Calculated properties

We ran r2SCAN meta-GGA on the Σ57 (227)[1-10] symmetric tilt grain boundary in fcc Ir (remark: this method missed its lab check; may include another fault beside the boundary) and found that its grain boundary energy (γgb) is 1.423 J m⁻² and its interfacial excess volume per unit area is 0.20 Å.